[DFT-HSE06] W3TeO12 (R-3) (remark: doubtful: it includes the strain energy of another functional's geometry): energy of mixing from TeO3 and WO3 in the R-3c structure = -2.316 meV/atom
[SCAN+rVV10] O6TeW (R-3) (remark: doubtful: it includes the strain energy of another functional's geometry): energy of mixing from TeO3 and WO3 in the R-3c structure = 3.369 meV/atom